Simulation summary

Task: estimate the HISS result for Sr(Hf) in monoclinic HfO2 (P2_1/c, monoclinic) (total magnetic moment 2 μB for q = +2 and 1 μB for q = +1, metastable configuration at q = +1).
Answer: mass-weighted displacement ΔQ between the charge states (+2/+1) 3.12 amu^½ Å and largest displacement of an atom between the charge states (+2/+1) 0.26 Å

Task: estimate the rev-vdW-DF2 result for the reaction ring-C6* → chain-C6* on Al/Rh-terminated RhAl(110) (chain-C6: a chain of bare carbon atoms, ring-C6: a ring of bare carbon atoms) (remark: this method missed its lab check).
Answer: activation barrier from the adsorbed reactant 0.49 eV

Task: estimate the r2SCAN-D4/SMD//B3LYP-D4 result for the aqueous cleavage of the Si-N bond of SiF2-NH in the ring SiF2NH(SiH2NH)2 (a cluster model of silicon nitride) by HF (3 further explicit waters, etchant at 1 mol/L, associative path) (remark: this method missed its lab check; the change with temperature is unreliable; ωB97M-V's Si-N barriers are far below those from measured etch rates).
Answer: log10 of the Eyring rate per bond in s⁻¹ (80 °C, 1 mol/L of etchant) 4.6

Q: What does RPBE ΔSCF on r2SCAN+rVV10 geometries give for an O atom (in CO; bonded to C, and to W of the surface) of the adsorbed product of the step Ru(dmbd)(CO)3 → Ru(dmbd)(CO)2* + CO* (dmbd = 2,3-dimethylbutadiene) on clean W(110) surface (adsorption density 0.88 nm⁻²) (remark: not checked against measurements; the product may have lower forms)?
A: The core-level O 1s binding-energy shift (relative to O bonded to C in gaseous Ru(dmbd)(CO)3, after adding the adsorbate-free surface's work function) is -3.21 eV.

Task: estimate the LAK on r2SCAN geometries result for InGaZnO4:Al (R3m, 11.1% substitution on the Ga site, [Al] = 1.4×10²¹ cm⁻³) (crystal with separate Ga and Zn layers, neutral dopants in a periodic supercell, undoped r2SCAN lattice parameters, without SOC) (remark: not checked against measurements).
Answer: shift of the valence band edge on doping (aligned at the host's cores) -0.002 eV, spectral weight kept by the valence band edge 99 %, share of the valence band edge on Al 0.1 %, shift of the conduction band edge on doping (aligned at the host's cores) 0.048 eV, spectral weight kept by the conduction band edge 100 % and share of the conduction band edge on Al 1.0 %

Q: What does HSE06+rVV10 on r2SCAN+rVV10 geometries give for one K atom on an unsupported 1H-MoS2 monolayer in which a single Mo is replaced with Nb (remark: not checked against measurements)?
A: The barrier to pass through the sheet from where it lands is 11.63 eV.

Task: estimate the r2SCAN+rVV10 result for a top Zr atom (originally bonded to 6 F) carrying 3 OCH3 (the surface has 3 F fewer) on (100) crystal plane of beta-phase ZrF4, as a surface (surface unit cell of 1.54 nm²) (remark: a state may be metastable).
Answer: Bader charge of the Zr atom 2.74 e, total Bader charge of the ligands -1.78 e, outward displacement of the Zr atom 0.06 Å, length of the Zr atom's shortest bond to the surface 2.09 Å and number of the Zr atom's remaining bonds to the surface 3

Task: estimate the HSE06 hybrid DFT result for As on In's site in wurtzite InN (P63mc) (remark: a further charge may be stable; this method missed its lab check).
Answer: highest stable charge 2 e and lowest stable charge 0.00 e

Task: estimate the HSE06 ΔSCF on r2SCAN+rVV10 geometries result for a Ta atom (in C10H31N5Ta; bonded to 5 N, and to O of the surface) of reacted Ta(NMe2)5 (turned into C10H31N5Ta (with H from the slab, on O)) on α-cristobalite SiO2(101) slab with single (Q3) silanols at a coverage of 4.9 nm⁻² (adsorption density 0.61 nm⁻²) (remark: not checked against measurements; other products may be lower; less sure for a transition metal in a compound).
Answer: core-level Ta 4f7/2 binding-energy shift (relative to Ta bonded to 5 N in gaseous Ta(NMe2)5) 1.09 eV

Task: estimate the DFT-LDA result for wurtzite GaN doped with 16.7% B on the cation sites (stress-free, one Ga40B8N48 SQS, homogeneous ferroelectric reversal along the path through the layered-hexagonal nonpolar reference) (remark: not checked against measurements).
Answer: switching barrier 415.8 meV per formula unit and energy of the reversed state relative to the start, with the dopants left in place 2.5 meV per formula unit

Task: estimate the CCSD(T)//ωB97X-D3(BJ) result for fragmentation of a free BeCl molecule into atomic beryllium and the Cl⁻ anion upon electron capture (remark: not checked against measurements).
Answer: thermochemical threshold energy at 0 K 0.31 eV

Q: What does RPBE//r2SCAN+rVV10 give for the reaction Mo(CO)6 → Mo(CO)5* + CO* on bare Pt(111) (1.07 nm² cell) (remark: r2SCAN+rVV10 missed its lab check on barriers; its electronic state is in doubt)?
A: The transition-state energy (relative to the separated reactants) is -0.13 eV.

Task: estimate the r2SCAN + T-matrix and Boltzmann transport result for Ru on C's site in 3C-SiC (F-43m) (neutral, 1e20 defects/cm³) (remark: this method missed its lab check; may not be converged in the phonon mesh).
Answer: lattice thermal conductivity at 300 K (with only the defect's mass change) 207 W/(m K) and lattice thermal conductivity at 300 K (with only the defect's force-constant change) 281 W/(m K)

Task: estimate the RPBE//rev-vdW-DF2 result for the CCHCHCHCCHCH2CO* fragmentation step giving CH2CHCCHCHCHC* + CO* on an Rh(111) slab (remark: not checked against measurements).
Answer: reaction energy (each species adsorbed separately) -1.04 eV

Task: estimate the r2SCAN+rVV10 result for the reaction N-H* + SiH2(NHtBu)2 → N-SiH(NHtBu)2* + H2 (first ligand exchange) on NH2/NH-terminated β-Si3N4(0001) (6.0 and 6.0 nm⁻², respectively) (1.50 nm² surface cell) (remark: not checked against measurements).
Answer: adsorption energy before reaction (negative if bound) -0.62 eV, reaction energy (from the separated reactants to the separated products) -1.11 eV, reaction energy (from the separated reactants to the adsorbed products, before desorption) -1.18 eV and desorption energy of the gaseous product 0.07 eV

Task: estimate the ωB97M-V//ωB97X-D3(BJ) result for the dissociation of gaseous Zn(CF3)2⁻ into Zn(CF3) and CF3⁻ (remark: not checked against measurements).
Answer: dissociation energy at 0 K 2.30 eV

Task: estimate the binary-encounter-Bethe (BEB) theory on Hartree-Fock orbitals with an ωB97M-V threshold result for gaseous Al(C5Me5)Me2 (name: dimethyl(pentamethylcyclopentadienyl)aluminium) (remark: not checked against measurements).
Answer: electron-impact ionization rate coefficient (Maxwellian electrons, kT = 2 eV) 1.3e-15 m³/s, electron-impact ionization rate coefficient (Maxwellian electrons, kT = 3 eV) 8.1e-15 m³/s, electron-impact ionization rate coefficient (Maxwellian electrons, kT = 5 eV) 4.6e-14 m³/s and electron-impact ionization rate coefficient (Maxwellian electrons, kT = 10 eV) 2.3e-13 m³/s

Task: estimate the r2SCAN meta-GGA result for an O atom (bonded to 1 Ga and 3 Zn; 2.91 Å from the defect) at an O vacancy holding one H (charge -1; as H on metal; the missing O was bonded to 1 Ga and 2 Zn; nearest metals Ga at 1.9 Å, Zn at 2.0 Å, Zn at 2.5 Å, Zn at 3.5 Å and Zn at 3.6 Å) in amorphous oxide with a metal composition of In:Ga:Zn = 1:1:4 (remark: such values missed their lab check; a learned potential made the glass; metals trap two of the electrons, and in HSE06 such forms are almost never as stable as charge +1; includes a lasting rearrangement of the glass).
Answer: quadrupole coupling C_Q of ¹⁷O 2.93 MHz and field-gradient asymmetry η 0.21

Q: What does PBE0-D3(BJ)//ωB97X-D3(BJ) give for the oxidative addition reaction PtCl2(CO) + Si2H6 → Pt(SiH3)2Cl2(CO) in the gas phase (remark: the same calculation in ωB97M-V missed its lab check on transition metals' reaction enthalpies; a species has a lower, rearranged form)?
A: The reaction enthalpy at 298 K is -170.6 kJ/mol.

Task: estimate the r2SCAN-D4/SMD//B3LYP-D4 result for the aqueous cleavage of the Si-Ge bond of Si(OH)3-GeH3 (a cluster model of SiGe) by OH⁻ (3 further explicit waters, etchant at 1 mol/L, associative path) (remark: this method missed its lab check; ωB97M-V's barriers for Ge and SiGe are far above those from measured etch rates).
Answer: Gibbs energy barrier at 25 °C (largest rise from the reactants or any minimum reached first) 54.9 kJ/mol and log10 of the Eyring rate per bond in s⁻¹ (25 °C, 1 mol/L of etchant) 3.2

Q: What does ωB97M-V//ωB97X-D3(BJ) give for the reaction SiCl3(OSiH3)⁺(g) → SiCl2(OSiH3)(g) + Cl⁺(g) (remark: not checked against measurements)?
A: The dissociation energy at 0 K is 7.22 eV.

Q: What does LAK on r2SCAN geometries give for an In atom (bonded to 6 O; to 5 O without the defect; 3.35 Å from the defect) at an O vacancy (charge +2; the missing O was bonded to 2 In and 1 Zn; nearest metals Zn at 2.0 Å, In at 2.3 Å, In at 2.6 Å, Ga at 3.2 Å and Zn at 3.3 Å) in amorphous oxide with a metal composition of In:Ga:Zn = 3:1:2 (remark: such values missed their lab check, which had only other elements; a learned potential made the glass)?
A: The quadrupole coupling C_Q of ¹¹⁵In is 295 MHz.

Task: estimate the PBEsol on r2SCAN+rVV10 geometries result for a free-standing (001) slab of tetragonal (P42/nmc) ZrO2 with 2 cation layers (hkl in the 3.6 × 3.6 × 5.2 Å cell setting, 2 H2O/26 Å² adsorbed on each face) (remark: not checked against measurements; the film left that phase as it relaxed, and what it became depends on the search).
Answer: excess energy per surface area (mean of both faces, relative to the crystal and free H2O at 0 K) -0.263 J/m² and energy relative to the bulk monoclinic (P21/c) phase and free H2O at 0 K -133.7 meV per cation

Task: estimate the ωB97X-D3(BJ) result for gaseous GaF(NH2) (name: amidofluorogallium).
Answer: Ga-F distance 1.773 Å, Ga-N distance 1.833 Å and F-Ga-N angle 114 degrees